Computed values

compound	space group	case	theory	remark	result	lab value
trigonal Lu2SnI2	P-3m1	-	optB86b-vdW	-	net spin moment 0.00 Bohr magnetons per atom	-
HgTaS2	Pbcm	wavelength: 1016, thickness: 10	r²SCAN	-	minimum plasma frequency over polarization directions 0.94 eV; second-largest principal plasma energy ħω_p as a fraction of the largest 0.52; width of the transparency window above the lowest plasmon 0.00 eV; optical reflectance for 1016 nm light 45 %; plasmonic figure of merit −ε′/ε″ at 1016 nm 0.00; CIE L* 55	-
InRhTe2	P-3m1	-	phonons alone in r2SCAN, at 300 K	-	electronic mean free path ℓ at room temperature calculated with r²SCAN 7.8 nm	-
cubic NaBaH3	Pm-3m	-	r²SCAN	-	calculated VBM–CBM gap 2.72 eV	-
tetragonal Na5CuPoO2	P4/mmm	-	r²SCAN	-	volume per atom 21.0 Å3/atom	-
hexagonal NbSeS	P63mc	-	GGA-PBEsol	-	calculated VBM–CBM gap 0.00 eV	-
tetragonal Tl2SnTe5	I4/mcm	-	r2SCAN+rVV10	-	crystal density 7.24 g/cm3; energy above the lowest-energy combination of other phases -1 meV per atom; cohesive energy Ec 2.82 eV/atom	density = 7.54 g/cm³ (tetragonal, directly measured density)
PrPd5Zn2	I4/mmm	(114) surface	GGA-PBEsol	-	surface energy 1.35 J/m2	-
orthorhombic LuCuB4	Cmmm	-	r²SCAN	-	bulk modulus B 191 GPa	-
CaZnAsH	P4/nmm	-	G0W0 with spin-orbit coupling	-	calculated VBM–CBM gap 1.90 eV	-
orthorhombic Y3Ru4Zn2Sn5	Immm	-	r²SCAN	-	spin polarization of the current (negative for minority spin) 0.0 %; lowest Drude plasma frequency in any crystal direction 2.41 eV; ħω_p (largest principal component) 4.50 eV; ρλ 17.8 10⁻¹⁶ Ω m²; best-axis ρλ product 10.4 10⁻¹⁶ Ω m²; product of bulk resistivity and mean free path along the least favourable axis 29.5 10⁻¹⁶ Ω m²	-
orthorhombic MgHF	Cmmm	-	HSE	-	calculated minimum direct band gap 5.48 eV; crystal density 2.31 g/cm3; energy above the lowest-energy combination of other phases 27 meV per atom	-
cubic Pr2CuIn	Fm-3m	-	r²SCAN	4f moments left out; the magnetic order is undecided	largest local moment 0.11 μ_B; magnetisation μ0M 0.05 T; modulus of the electron spin polarization P(EF) 34 %; energy of the lowest non-ferromagnetic order relative to the ferromagnetic state 3.7 meV per magnetic atom	-
rhombohedral NiPdTe2	R3m	-	r²SCAN	-	crystal density 7.97 g/cm3; energy above the lowest-energy combination of other phases 89 meV per atom; cohesive energy Ec 3.53 eV/atom; density of states at the Fermi level 0.52 per eV per atom	-
tetragonal silver tetraiodomercurate(II)	I-4	-	HSE06 with spin-orbit coupling	-	ΔEg (smallest vertical gap minus band gap, HSE06 with SOC) 0.00 eV; Eg(HSE06) − Eg(HSE06+SOC) 0.30 eV	-
trigonal PbSnTe4	P3m1	compare: mixture	GGA-PBEsol	-	PBEsol band gap 0.00 eV	-
tetragonal Na5CuOTe2	P4mm	-	r²SCAN	-	volume per atom 28.1 Å3/atom	-
orthorhombic Li2V8Au3H7	Cmme	-	GGA-PBEsol	-	net spin moment 0.00 Bohr magnetons per atom	-
cubic Cs2RbYCl6	Fm-3m	-	r2SCAN+rVV10	-	calculated VBM–CBM gap 5.72 eV	-
tetragonal LaPd2Pt	P4/mmm	-	r²SCAN	-	phonon-limited resistivity at room temperature along the most conductive direction (r2SCAN) 7.39 μΩ·cm; r2SCAN electrical resistivity anisotropy ratio (max/min) 1.32; Ziman resistivity ρe-ph at T = 77 K (r²SCAN) 1.80 μΩ·cm; temperature coefficient of resistivity (TCR) due to electron-phonon scattering at room temperature, calculated with r2SCAN 0.35 % per K; r2SCAN Drude scattering time τ at room temperature 25.5 fs; ħω_p (r²SCAN) 4.67 eV	-
hexagonal Zr6MoSb2	P-62m	-	r²SCAN	-	ΔHf -0.50 eV/atom	-
KBeB3N4	Pmma	-	r²SCAN	-	volume per atom 13.5 Å3/atom	-
orthorhombic NaCaBi	Pnma	-	r²SCAN	-	average electron effective mass 0.17 m₀	-
NbNS	Pmmn	-	G0W0 with spin-orbit coupling	-	calculated VBM–CBM gap 1.01 eV	-